Computed values

HgAl4As4Se (space group R3m) (on the lattice of HgGa4As4Se) was studied in HSE, where its ⟨d_NN⟩ equals 2.463 Å and its mean distance between the aluminum site and the 4 closest atoms equals 2.469 Å.